Formula & Space group & Theory & Result \\
\hline
V$_2$Cr$_3$ & I4/mmm & DFT (r2SCAN) & electrons per atom (filled shells, V 3d) 3.9; band centre from the Fermi level (filled shells, V 3d) -1.57 eV; electrons per atom (filled shells, Cr 3d) 5.2; band centre from the Fermi level (filled shells, Cr 3d) -1.75 eV \\
U3O7F & Amm2 & r²SCAN+U & electrons per atom (filled shells, U 6d) 1.5; band centre from the valence band top (filled shells, U 6d) -4.11 eV; electrons per atom (filled shells, U 5f) 2.5; band centre from the valence band top (filled shells, U 5f) -1.77 eV; electrons per atom (filled shells, O 2p) 4.5; band centre from the valence band top (filled shells, O 2p) -3.03 eV \\